r2SCAN gives Sr₂AgZn₃Si₄ (No. 115) an average volume per atom of 19.4 A^3/atom.
r2SCAN+rVV10 predicts that Na₂DyTmTe₄ (No. 10) has an average volume per atom of 30.6 A^3/atom.
r2SCAN+rVV10 predicts that K₂AgCdBr₆ (No. 14) has an average volume per atom of 30.0 A^3/atom.
r2SCAN+rVV10 predicts that MnSn₂SbTe₅ (No. 36) has an average volume per atom of 31.1 A^3/atom.